Computed values

ε-TaN (space group P-62m) by HSE06 (remark: without LO-TO splitting) → highest-frequency Γ mode without LO–TO splitting 713 cm-1
ordered SrCaMg0.5Cd0.5AsSb (space group Cm) by PET-OMat-S (machine-learned potential) → formation energy per atom -0.94 eV per atom
AlCoMn2 (space group F-43m), +3% shear strain between [110] and [001] by r2SCAN → lowest zone-center optical phonon frequency (negative if imaginary) 155.6 cm-1
PtLi2K2O4 (space group C2/m), +1% uniaxial strain along [001] by r2SCAN (remark: without LO-TO splitting) → highest-frequency Γ mode without LO–TO splitting 708 cm-1
LaGeN2F (space group Cmcm), -1.6% uniaxial strain along [100] by PET-OMat-S (machine-learned potential) (remark: without LO-TO splitting) → highest-frequency Γ mode without LO–TO splitting 925 cm-1
BiGa2Rh4Ta4Sb (space group I-4) by B3LYP → mean atomic volume 19.3 Å3/atom
MgCdZnTe3 (space group R3m) by r2SCAN+rVV10 → formation energy per atom -0.67 eV per atom
ordered Hg0.25Mg0.75Se0.75Te0.25 (space group P3m1), +1.2% biaxial strain in the (11-20) plane by vdW-DF-cx → calculated bandgap energy 0.40 eV